Simulation summary

HSE06 on r²SCAN geometries run on amorphous oxide of In and Zn in the atomic ratio 2:1, O atom (bonded to 4 In at 2.13 to 2.41 Å) (the higher in coupling of 2 such), defect-free, melt-quenched sample 7 (remark: such values missed their lab check; a learned potential made the glass) finished: ¹⁷O quadrupole coupling constant (C_Q) = 1.99 MHz
HSE06 on r²SCAN geometries run on amorphous oxide of In and Ga in the atomic ratio 1:5, O atom (bonded to 1 In and 2 Ga at 1.85 to 2.33 Å), defect-free, melt-quenched sample 7 (remark: such values missed their lab check; a learned potential made the glass) finished: ¹⁷O quadrupole coupling constant (C_Q) = 5.77 MHz
HSE06 on r²SCAN geometries run on amorphous oxide of In and Zn in the atomic ratio 1:3, O atom (bonded to 1 In and 3 Zn; 2.99 Å from the defect) at an O vacancy holding one H (charge -1; as H on metal; the missing O was bonded to 2 In and 2 Zn; nearest metals Zn at 2.1 Å, In at 2.2 Å, In at 2.3 Å, Zn at 2.8 Å and Zn at 3.0 Å) (remark: such values missed their lab check; a learned potential made the glass; it may ionize in a larger cell; metals trap two of the electrons, and in HSE06 such forms are almost never as stable as charge +1) finished: ¹⁷O quadrupole coupling constant (C_Q) = -2.39 MHz
r²SCAN run on amorphous mixed oxide of indium, gallium and zinc in the atomic proportions 2:1:3, O atom (bonded to 1 In, 2 Ga and 1 Zn; 3.05 Å from the defect) at interstitial H (charge -1; as a hydroxyl; nearest metals Zn at 2.3 Å, In at 2.5 Å, Zn at 2.6 Å, In at 2.8 Å and In at 2.8 Å) (remark: such values missed their lab check; a learned potential made the glass; it may ionize in a larger cell; metals trap two of the electrons, and in HSE06 such forms are almost never as stable as charge +1) finished: ¹⁷O quadrupole coupling constant (C_Q) = 1.92 MHz, quadrupolar asymmetry = 0.88